DFT results

α-Sn in Fd-3m / GGA-PBEsol / compression modulus: 42 GPa; vs experiment: bulk modulus 42.6 GPa (α (diamond cubic))
NdYTa₂O₈ in P2 / SevenNet-l3i5 (machine-learned potential) / compression modulus: 132 GPa